DFT results

CsK2Br3 (P-3m1), S substituting for Br (next to 6 K), 1 in 12; PET-OMat-S (machine-learned potential); substitution energy 2.92 eV
chromium (#223), Ta_Cr (14-fold site), 1 in 32; r2SCAN+SOC (remark: doubtful: it includes the strain energy of another functional's geometry); substitution energy 0.57 eV
NiPt3Ti4Ge4 (#38), Sb_Ge (next to 4 Pt), 1 in 8; r2SCAN+SOC; substitution energy 0.89 eV
TiHf3Pb4O12 (#6), Al_Pb (site 3 of 3), 1 in 8; BEEF-vdW (remark: doubtful: it includes the strain energy of another functional's geometry); substitution energy -0.45 eV
Al2Ti (#141), Ni_Ti, 1 in 8; LDA (remark: doubtful: it includes the strain energy of another functional's geometry); substitution energy 1.04 eV
cubic antiperovskite ZnFe3C, Au_Zn, 1 in 8; PBEsol; substitution energy 0.72 eV
FrNa2Cu3P2 (R-3m), Rb substituting for Fr, 1 in 4; HSE06 (remark: doubtful: it includes the strain energy of another functional's geometry); substitution energy -0.09 eV
Ir2MnV (#123), Rh_Ir, 1 in 16; MACE-MPA-0 (machine-learned potential); substitution energy 0.21 eV